| Crystal | Space group | Case | Theory | Remark | Result |
|---|---|---|---|---|---|
| Bi2Cl5F | I4/mmm | - | r2SCAN meta-GGA | - | average volume per atom 36.0 Å³ per atom |
| GeBi2Te4 | R-3m | sheet, 1 layer | PET-MAD-S 1.6 (machine-learned potential) | doubtful: it includes the strain energy of another functional's geometry | formation energy -0.20 eV atom⁻¹ |